## Nb3Ga2 (space group P4/mbm), on the lattice of Hf3Ga2
r2SCAN results
⟨d_NN⟩: 2.695 Å
mean distance between the Nb site and its first-shell neighbors: 3.018 Å

## α-B2O3, +3% uniaxial strain along [0001], other dimensions held
r2SCAN results
⟨d_NN⟩: 1.368 Å
smallest first-neighbour distance of boron: 1.365 Å
longest B–neighbour distance in the first coordination sphere: 1.374 Å

## Ir8Ni (space group I4/mmm), +1.5% uniaxial strain along [100], other dimensions held
r2SCAN results
⟨d_NN⟩: 2.692 Å
smallest first-neighbour distance of nickel: 2.688 Å
longest Ni–neighbour distance in the first coordination sphere: 2.743 Å

## antifluorite Mg2C, -2.25% biaxial strain in the (001) plane, other dimensions held
HSE06 results
⟨d_NN⟩: 2.308 Å
smallest first-neighbour distance of carbon: 2.308 Å
longest C–neighbour distance in the first coordination sphere: 2.308 Å

## ScRhCoSi2 (space group C2), +1% uniaxial strain along [100], other dimensions held
r2SCAN results
⟨d_NN⟩: 2.400 Å
smallest first-neighbour distance of silicon: 2.225 Å
longest Si–neighbour distance in the first coordination sphere: 2.383 Å

## SrAsF (space group Cmcm), on the lattice of BaAsF
r2SCAN results
⟨d_NN⟩: 2.566 Å
⟨d⟩ from the Sr site to its 4 NNs: 2.600 Å

## Fe2CoMn3 (space group P2/m), on the lattice of Fe2CoPt3
r2SCAN results
⟨d_NN⟩: 2.601 Å
⟨d⟩ from the Mn site to its 12 NNs: 2.691 Å

## BAs (space group P42/mnm), on the lattice of BP
HSE06 results
⟨d_NN⟩: 1.933 Å
⟨d⟩ from the As site to its 4 NNs: 1.962 Å

## Mg2Hg2ZnSe5 (space group Imm2), on the lattice of Mg2Cd2ZnSe5
PBEsol results
⟨d_NN⟩: 2.544 Å
⟨d⟩ from the Hg site to its 4 NNs: 2.641 Å

## MnFe7 (space group I4/mmm), +5.4% shear strain between [100] and [001]
PBEsol results
⟨d_NN⟩: 2.346 Å
smallest first-neighbour distance of iron: 2.343 Å
longest Fe–neighbour distance in the first coordination sphere: 2.485 Å

## cubic RbTaO3, on the lattice of KTaO3
HSE06 results
⟨d_NN⟩: 2.158 Å
⟨d⟩ from the Rb site to its 12 NNs: 2.819 Å

## Zr5NiZn4 (space group P4/mmm), +1.6% biaxial strain in the (001) plane, other dimensions held
r2SCAN results
⟨d_NN⟩: 2.875 Å
smallest first-neighbour distance of nickel: 2.821 Å
longest Ni–neighbour distance in the first coordination sphere: 2.821 Å